First-principles data

crystal & symmetry & system & method & remark & result \\
\hline
Ga7Te10 & R32 & - & HSE06 & - & calculated widest gap near the Fermi level 1.616 eV; calculated gap between filled and empty levels 1.616 eV \\
CsTlTe (11-20) & P3m1 & 14.9 Å film & HISS+SOC & - & ionization energy 3.3 eV \\
AgNCO & P21/m & W substitutional on Ag (WAg), 1 in 8 & r2SCAN+D3(BJ) & doubtful & net spin moment of the cell 5 μB \\
Zr4CoAg & P4/mcc & (101) surface, 8.3 Å film & r²SCAN & - & mean distance to the nearest neighbour 2.602 Å; distance between the film's outermost nuclei 6.926 Å; shortest distance between two atoms 2.431 Å \\
V4W3Mn & P4/mmm & - & PET-OMat-S (machine-learned potential) & - & shear modulus (Hill average) 71.68 GPa; Young's modulus (Hill average) 194.9 GPa; elastic constant C11 366.9 GPa; elastic constant C12 165.7 GPa; elastic constant C13 163.8 GPa; elastic constant C33 366.2 GPa \\
ScZnSn & Pnma & - & r²SCAN & - & volume 20 Å³/atom \\
Ca2RhPt3Si4 & C222 & Hf substitutional on Ca (HfCa), 1 in 6 & r²SCAN & - & lattice constant a 5.770 Å; lattice constant b 5.766 Å; lattice constant c 10.10 Å; mean distance from the doped site to its 16 nearest neighbours 3.159 Å; change in volume per atom -1.397 % \\
RbCu2Br3 & Cmcm & - & HSE06 & - & calculated widest gap near the Fermi level 3.361 eV; calculated gap between filled and empty levels 3.361 eV \\